{"compound": "CdS", "space_group": "F-43m", "system": "under uniaxial tension along [100], all other stress components relaxed", "method": "RPBE", "remark": "past the first instability in r2SCAN", "true tensile stress at 55% strain [GPa]": 18.7, "true tensile stress at 57.5% strain [GPa]": 18.3}
{"compound": "2H-MoSe2", "space_group": "P6_3/mmc", "system": "Co at the Mo position (Co_Mo)", "method": "r2SCAN+rVV10 with HSE06 band edges", "remark": "such peaks were too low in GaN; this method missed its lab check on levels", "E_em (radiative h⁺ capture, initial charge -2) [eV]": 0.98}
{"compound": "amorphous ternary oxide containing gallium and zinc in a mole ratio of 2 to 1", "system": "Ga atom (bonded to 4 O at 1.82 to 1.88 Å) (the lower in coupling of 2 such), quenched sample no. 6, free of defects", "method": "r2SCAN with semicore states", "remark": "such values missed their lab check; a learned potential made the glass", "C_Q (e²qQ/h) of ⁷¹Ga [MHz]": -7.5}
{"compound": "SiH2F(ads) → SiHF(ads) + H(ads) on the Pt(111) surface", "method": "optB88-vdW//rev-vdW-DF2", "remark": "the same calculation in rev-vdW-DF2 missed its lab check; the saddle is mainly another motion than the bond's breaking", "forward barrier E_a,fwd, referenced to the adsorbed reactant [eV]": 0.04}